Simulation summary

| Compound | Symmetry | Case | Functional | Remark | Surface energy σ [J/m^2] |
|---|---|---|---|---|---|
| Mg5Pt3(101) surface | I4/mcm, tetragonal | 11.7 Å slab | r2SCAN | - | 1.1 |
| CsCl-type NpTe(110) surface | - | 15.7 Å slab | PET-OMat-S (machine-learned potential) | - | 0.5 |
| MgPb4S2Se3 | R3m | (11-20) surface, 6.2 Å film | LDA | doubtful: it includes the strain energy of another functional's geometry | 0.6 |
| GaO(010) surface | Immm, orthorhombic | 4.0 Å slab | SCAN+rVV10 | doubtful: it includes the strain energy of another functional's geometry | 0.6 |
| Pd2AgSn(110) surface | Fm-3m, cubic | 4.5 Å slab | HSE12 | doubtful: it includes the strain energy of another functional's geometry | 0.9 |
| MgSc2Mn | P4/mmm | (110) surface, 4.5 Å film | LDA+SOC | doubtful: it includes the strain energy of another functional's geometry | 1.3 |
| Nb2Cu | P4/nmm | (001) surface, 9.0 Å film | PBEsol | - | 3.1 |
| TiRuPtAl(110) surface | P4mm, tetragonal | 11.1 Å slab | MS1 | doubtful: it includes the strain energy of another functional's geometry | 1.8 |
| Ca2Mg3Y | P4/mmm | (110) surface, 10.8 Å film | r2SCAN+D3(BJ) | - | 0.9 |
| Ti4MnIr(110) surface | P4/mmm, tetragonal | 8.5 Å slab | r2SCAN | doubtful | 1.9 |
| corundum-type V2O3(11-20) surface | - | 7.2 Å slab | HSE06 | doubtful: it includes the strain energy of another functional's geometry | 1.6 |
| MgV2O6(001) surface | C2/c, monoclinic | 8.1 Å slab | PBEsol+U | doubtful: it includes the strain energy of another functional's geometry | 0.9 |
| Co2PdNi(11-20) surface | P-6m2, hexagonal | 7.7 Å slab | EAM (force field) | - | 1.9 |
| CsHgInCl6(11-20) surface | P312, trigonal | 13.5 Å slab | HISS | doubtful: it includes the strain energy of another functional's geometry | 0.1 |
| RbCuTe3 | C2/c | (001) surface, 11.5 Å film | HSE06 | doubtful: it includes the strain energy of another functional's geometry | 0.1 |
| Rh4PdAl5(110) surface | P4/mmm, tetragonal | 6.3 Å slab | PBEsol | - | 2.0 |
| Sc3Se | Cmcm | (001) surface, 16.9 Å film | MACE-MPA-0 (machine-learned potential) | - | 1.4 |
| PtSbAs(100) surface | P2_1/c, monoclinic | 12.5 Å slab | PET-OMAD-S (machine-learned potential) | - | 0.9 |
| GdPdAl | P-62m | (10-10) surface, 12.4 Å film | r2SCAN | doubtful: it includes the strain energy of another functional's geometry | 1.4 |
| BaZnP(010) surface | C2/m, monoclinic | 12.5 Å slab | r2SCAN | - | 0.7 |
| Mg2Pd3Sn2(11-20) surface | R3m, rhombohedral | 11.2 Å slab | HSE06 | doubtful: it includes the strain energy of another functional's geometry | 1.0 |
| SrMg2P2(11-20) surface | P-3m1, trigonal | 8.6 Å slab | r2SCAN | - | 1.0 |
| WPt12(001) surface | Im-3, cubic | 11.1 Å slab | r2SCAN | - | 1.9 |
| CrAlF6(11-20) surface | R-3, rhombohedral | 9.9 Å slab | LDA | doubtful: it includes the strain energy of another functional's geometry | 1.1 |
| Ti4AuGaC2 | P-6m2 | (11-20) surface, 7.6 Å film | r2SCAN+SOC | doubtful: it includes the strain energy of another functional's geometry | 2.3 |
| CaMnFeSi2 | I-4m2 | (100) surface, 7.7 Å film | HSE06 | doubtful: it includes the strain energy of another functional's geometry | 1.2 |
| RuPdGa2 | Fm-3m | (110) surface, 4.3 Å film | HSE06 | doubtful: it includes the strain energy of another functional's geometry | 1.4 |
| Zr5CN4(010) surface | Immm, orthorhombic | 9.1 Å slab | PBEsol | - | 1.6 |
| MoRu2Al(110) surface | P4/mmm, tetragonal | 8.4 Å slab | PET-OMat-S (machine-learned potential) | - | 2.5 |
| SrMg3SnN4 | Cm | (010) surface, 3.4 Å film | optPBE-vdW | doubtful: it includes the strain energy of another functional's geometry | 1.4 |
| Ba4Au3(0001) surface | R-3m, rhombohedral | 9.1 Å slab | r2SCAN | - | 0.3 |
| Ni3Cu7 | C2/m | (010) surface, 7.1 Å film | HSE06 | doubtful: it includes the strain energy of another functional's geometry | 1.7 |